Mg2GaGe (P2_1/m), neutral vacancy on the Ge sublattice (VGe), 32-atom supercell, referenced to the pure elements by DFT-LDA (remark: doubtful: it includes the strain energy of another functional's geometry) -> formation energy 0.9 eV
MoRu2Ni (P4/mmm), neutral Mo-on-Ni antisite defect (MoNi), 32-atom supercell, referenced to the pure elements by MACE-MPA-0 (machine-learned potential) -> formation energy 0.7 eV
1T-TaTe2 (P-3m1), 2D sheet, 4-layer by HSE06+D3(BJ) -> work function 4.5 eV
Ti2IrRhCo2Al2 (P-4m2), Nb-for-Ti substitution (NbTi), 1 out of 8 by r2SCAN meta-GGA -> substitution energy 1.0 eV
URuSi (Pnma), Lu substituting for U, 1 in 8 by N12 (remark: doubtful: it includes the strain energy of another functional's geometry) -> substitution energy -0.8 eV
WN2 (P6_422), (11-20) surface plane, thickness t = 12.6 Å by DFT (PBEsol) -> work function 5.3 eV
BiSb2GaTe6 (P1) by HSE06+D3(BJ) -> computed widest gap near the Fermi level 0.671 eV, computed gap between filled and empty levels 0.671 eV
PtCoGe, (010) film, about 9 Å thick (on the ordered crystal's own axes), with Ni for the outermost Co by HSE06 hybrid DFT -> magnetic moment 0.3 μB per atom
ordered MoS1.25Se0.75 (P3m1) by DFT-LDA -> computed gap between filled and empty levels 0.035 eV
GdTe2 (P4/nmm) by r2SCAN meta-GGA (remark: doubtful: it includes the strain energy of another functional's geometry) -> formation energy -1.3 eV per atom
MgZrPtAg (F-43m), (110) surface, 9.3 Å film by DFT-LDA -> work function 3.9 eV
Ti3Si4C7 (R3m) by DFT-LDA -> computed widest gap near the Fermi level 0.839 eV, computed gap between filled and empty levels 0.839 eV
ThPdPb (F-43m), Ir-for-Pd substitution (IrPd), 1 out of 8 by DFT (PBEsol) -> substitution energy 0.6 eV
Rb2KPdF6 (I4/m), neutral vacancy on the Rb sublattice (VRb), 30 atoms per supercell by HSE03 -> density of states within about 0.4 eV of the Fermi level 0.290 states/eV per atom
LaNiAuSn2 (Cmme), Sb-for-Sn substitution (SbSn) (5-fold site), 1 out of 12 by HSE06 hybrid DFT -> substitution energy -0.3 eV
Ti2NbAl9 (C2/m), Sn-for-Al substitution (SnAl) (site 2 of 5), 1 out of 27 by PET-OMAD-S (machine-learned potential) -> substitution energy 0.3 eV